DFT results

When germanium-site tin in tetragonal CdIn₂GeAs₄ [I4̄2m] (1/4 substitution) is calculated with revPBE0, the calculated max. energy gap near E_F is 0.914 eV and the calculated gap between the highest occupied and lowest unoccupied levels is 0.914 eV.
When a neutral interstitial carbon atom in tetragonal LaRhPdSbAs [P4/nmm] (pure-element reservoirs, 30-atom supercell) is calculated with DFT-LDA (remark: doubtful: it includes the strain energy of another functional's geometry), the energy of formation is 2.8 eV.
When the (110) surface of Sc4AuGa3 [P4/mmm] (4.7 Å film) is calculated with SevenNet-l3i5 (machine-learned potential), the E_surf is 0.9 J m⁻².
We ran DFT (PBEsol) on As substituting for Sb in Ti2SbS [R3m] (1 in 16) and found that its density of states within about 0.4 eV of the Fermi energy is 0.673 states/eV per atom.
When tetragonal W₂Mo [I4/mmm] is calculated with r2SCAN+SOC, the V/N is 16 Å3/atom.
When tetragonal ScCo₂Sn [P4/mmm] is calculated with DFT (PBEsol), the B_0 is 148 GPa.
We ran r2SCAN meta-GGA on a neutral missing germanium atom in orthorhombic Cu₂HgGeSe₂Te₂ [Fmm2] (supercell size: 32 atoms) and found that its density of states within about 0.4 eV of the Fermi energy is 0.462 states/eV per atom.
We ran HSE06 hybrid DFT on tantalum-site gallium in trigonal TaSi₄C₅ [P3m1] (1/4 substitution) and found that its substitution energy E_sub is -0.3 eV.